First-principles data

When Nb substituting for Hf (Nb_{Hf}) in monoclinic HfO2 (P2_1/c, No. 14) (μ_tot(q = +1) = 0 μB, μ_tot(q = 0) = 1 μB) is calculated with HISS, the ΔQ (+1/0) is 1.35 amu^½ Å and the largest atom displacement on changing charge state, +1/0 is 0.10 Å.